Calculated properties

We ran rev-vdW-DF2 on SiH₂N(C(CH₃)(NCH₃))(CH₃) on CoSi₂(110) with mixed Co–Si termination and found that its C-C bond length within the adsorbate is 1.53 Å, its N-Si bond length within the adsorbate is 1.71 Å and its longest Si-H bond length within the adsorbate is 1.70 Å.